We ran DFT-HSE06 on Y on Ta's site in M'-YTaO4 (P2/c) (remark: further charges may be stable) and found that its (0/-) defect level above the top of the valence band is 1.12 eV, its (0/-) defect level below the bottom of the conduction band is 4.56 eV, its (-/2-) defect level above the top of the valence band is 1.41 eV and its (-/2-) defect level below the bottom of the conduction band is 4.27 eV.